Calculated properties

Q: What does DFT-PBE give for half-Heusler MgCuSn?
A: The ΔE_f is -0.18 eV/atom.

Task: estimate the LAK result for ordered In0.25Ga0.75Se in P3m1 (remark: doubtful: it includes the strain energy of another functional's geometry).
Answer: ΔE_f -0.67 eV/atom

Task: estimate the PET-OMAD-S+D3(BJ) (machine-learned potential) result for ordered Cd0.75Zn0.25Se in P2_1.
Answer: ΔE_f -0.51 eV/atom

Q: What does DFT-PBEsol give for Sr2HfPbO6 in P4/mmm?
A: The ΔE_f is -2.53 eV/atom.